First-principles data

| Crystal | Space group | Method | Result |
|---|---|---|---|
| LaCo3Ga2 | P6/mmm, No. 191 | DFT-r2SCAN | principal EFG component Vzz at the Ga site -9.06 ×10²¹ V/m²; quadrupole asymmetry parameter for gallium 0.83; unsigned quadrupole coupling constant (QCC) of Ga 37.5 MHz; highest nuclear quadrupole resonance frequency of gallium 20.8 MHz |
| Sc6Sb5As | C2/m | DFT-r2SCAN | average Sc Bader charge 1.60 e; average Sb Bader charge -1.57 e; average As Bader charge -1.75 e |
| Ni(VO)2(PO4)2·4H2O | I4/m, No. 87 | r2SCAN+U | G-modulus 34.7 GPa; Young's modulus of elasticity 90.9 GPa; Poisson ratio 0.31; volumetric mass density 2.92 g/cm³; modulus of hydrostatic compression 79.2 GPa; AU 0.97 |
| zinc-blende beryllium monosulfide | F-43m, No. 216 | r2SCAN with spin–orbit coupling | depth of the split-off band below the valence-band maximum 0.093 eV; energy separation of the spin-split valence bands 0.00 meV; magnitude of the conduction-band spin splitting 0.00 meV |